When trigonal GaAlInH₉ [P3m1, no. 156] is calculated with PET-MAD-S 1.6 (machine-learned potential) (remark: doubtful: the cell and its end members may not have kept one structure), the mixing enthalpy with respect to P3̄m1 GaAl₂H₉ and P3̄m1 GaIn₂H₉ is 10.53 meV per atom.